First-principles data

SnMg₄BaSb₂ (space group R-3m) (temperature: 900, bands: hse06, carriers: electrons, doping: 19) was studied in strained cells' levels (r²SCAN, without spin-orbit coupling), where its electrons' deformation potential equals 2.8 eV.

Within strained cells' levels (r²SCAN, without spin-orbit coupling), Zn₃TeSe₂ (space group Cc) is found to have an electrons' deformation potential of 6.6 eV.

Within strained cells' levels (r²SCAN, without spin-orbit coupling), ZnSiSb2 (space group I-42d) (temperature: 300, bands: hse06, carriers: electrons, doping: 19) is found to have an electrons' deformation potential of 3.4 eV.

Within strained cells' levels (r²SCAN, without spin-orbit coupling), ZrHfSr₂N₄ (space group R-3m) (temperature: 300, bands: hse06, carriers: electrons, doping: 19) is found to have an electrons' deformation potential of 4.6 eV.

γ′-V₂O₅ (temperature: 900, bands: hse06, carriers: electrons, doping: 19) was studied in strained cells' levels (r²SCAN, without spin-orbit coupling), where its electrons' deformation potential equals 0.4 eV.

Within strained cells' levels (r²SCAN, without spin-orbit coupling), MgAs₂P₂ (space group P4₁2₁2) (temperature: 900, bands: hse06, carriers: electrons, doping: 19) is found to have an electrons' deformation potential of 2.4 eV.

Within strained cells' levels (r²SCAN, without spin-orbit coupling), GeO₂ (space group I4₁/amd) (temperature: 300, bands: hse06, carriers: electrons, doping: 19) is found to have an electrons' deformation potential of 11.7 eV.

Ag3TaTe4 (space group P-43m) (temperature: 600, bands: hse06, carriers: electrons, doping: 19) was studied in strained cells' levels (r²SCAN, without spin-orbit coupling), where its electrons' deformation potential equals 2.2 eV.